r2SCAN+rVV10 on rescaled rev-vdW-DF2 geometries predicts that Sb in place of one Si atom 4.4 Å below the Si-terminated C54-TiSi2(111) surface (axes a < b < c) (remark: the same calculation in rev-vdW-DF2 missed its lab check on pure metals; the clean surface is partly reconstructed) has a reaction energy of Sb-for-Si substitution by SbH$_{3}$ gas, with 3/2 H$_{2}$(g) and solid Si as by-products of -0.16 eV.
BEEF-vdW on rescaled rev-vdW-DF2 geometries predicts that a substitutional Ti impurity at a lattice site 0.7 Å beneath the (10$\bar{1}$0) surface of Ru (remark: the same calculation in rev-vdW-DF2 missed its lab check on pure metals) has a ΔE$_{sub}$ (Ti from Ti(s), Ru to Ru(s)) of -1.52 eV and an E$_{segr}$ from a like site at 4.6 Å depth to this site (negative if exothermic) of -0.43 eV.
RPBE on rescaled rev-vdW-DF2 geometries predicts that Ta in place of one Ru atom 1.3 Å below the Al-terminated RuAl(100) surface (remark: the same calculation in rev-vdW-DF2 missed its lab check on pure metals) has a ΔE$_{sub}$ (Ta from Ta(s), Ru to Ru(s)) of 1.48 eV and an E$_{segr}$ from a like site at 4.3 Å depth to this site (negative if exothermic) of 1.03 eV.
RPBE on rescaled rev-vdW-DF2 geometries gives one B atom filling a single Si vacancy in the top atomic layer of the Si-terminated (011) facet of PtSi (shortest axis b, longest axis c) (remark: the same calculation in rev-vdW-DF2 missed its lab check on pure metals) a reaction energy of B-for-Si substitution by BH$_{3}$ gas, with 3/2 H$_{2}$(g) and solid Si as by-products of 0.27 eV and an E$_{segr}$ from a like site at 5.1 Å depth to this site (negative if exothermic) of -0.28 eV.
r2SCAN+rVV10 on rescaled rev-vdW-DF2 geometries gives a single Zr-for-Co substitution 0.7 Å under the terminating Si plane of CoSi$_{2}$(111) (remark: the same calculation in rev-vdW-DF2 missed its lab check on pure metals; the thin clean slab is slightly more stable with its upper planes slid) an energy to replace one cobalt atom with zirconium, using solid zirconium and ferromagnetic solid cobalt as reservoirs of 0.69 eV.
RPBE on rescaled rev-vdW-DF2 geometries predicts that As substituting for one Ti atom at a depth of 1.3 Å in Al-terminated γ-TiAl(110) (Miller indices in the 4-atom cell setting) (remark: the same calculation in rev-vdW-DF2 missed its lab check on pure metals) has a reaction energy of As-for-Ti substitution by AsH$_{3}$ gas, with 3/2 H$_{2}$(g) and solid Ti as by-products of -0.66 eV and an E$_{segr}$ from a like site at 4.2 Å depth to this site (negative if exothermic) of -0.44 eV.
rev-vdW-DF2 gives C in place of one Si atom 5.4 Å below the Sc-terminated ScSi(010) surface (axes c < a < b) (remark: this method missed its lab check on pure metals; run without spin, though it may be magnetic) a substitutional incorporation energy (C supplied by gaseous CH$_{4}$ minus 2 H$_{2}$, displaced Si going to crystalline Si) of 3.19 eV.
RPBE on rescaled rev-vdW-DF2 geometries predicts that a single O-for-Cu substitution in the uppermost atomic plane of Cu(100) (structural relaxation displaces oxygen from the site) (remark: the same calculation in rev-vdW-DF2 missed its lab check on pure metals) has a formation energy of substitutional O on the Cu site relative to H$_{2}$O(g) − H$_{2}$(g) and Cu(s) of 1.14 eV and an E$_{segr}$ from a like site at 5.4 Å depth to this site (negative if exothermic) of -1.77 eV.
rev-vdW-DF2 predicts that a single Ti_Si defect 0.4 Å beneath the Si-terminated TaSi$_{2}$(10$\bar{1}$2) surface (remark: this method missed its lab check on pure metals) has a ΔE$_{sub}$ (Ti from Ti(s), Si to Si(s)) of 0.92 eV and an E$_{segr}$ from a like site at 4.2 Å depth to this site (negative if exothermic) of 0.00 eV.
r2SCAN+rVV10 on rescaled rev-vdW-DF2 geometries predicts that O in place of one Si atom 2.7 Å below the Si-terminated hexagonal MoSi2(10-11) surface (structural relaxation displaces oxygen from the site) (remark: the same calculation in rev-vdW-DF2 missed its lab check on pure metals; metastable, as the impurity lies lower away from the site) has a formation energy of substitutional O on the Si site relative to H$_{2}$O(g) − H$_{2}$(g) and Si(s) of 2.14 eV and an E$_{segr}$ from a like site at 4.5 Å depth to this site (negative if exothermic) of -0.97 eV.
r2SCAN+rVV10 on rescaled rev-vdW-DF2 geometries gives a substitutional Ni impurity at a lattice site 2.2 Å beneath the (111) surface of Rh (remark: the same calculation in rev-vdW-DF2 missed its lab check on pure metals; the slab may have a lower magnetic state) a substitutional formation energy referenced to ferromagnetic solid Ni and to solid Rh of 0.21 eV and an E$_{segr}$ from a like site at 4.3 Å depth to this site (negative if exothermic) of -0.15 eV.
PBEsol on r2SCAN geometries gives substitutional iridium on an ruthenium site in a-Ru$_{46}$W$_{28}$N$_{26}$ (mean of the per-site values) (remark: not checked against measurements; a learned potential made the glass; only 2 sites gave a value) a ΔE$_{sub}$, reference: bulk Ir, bulk Ru of 0.03 eV.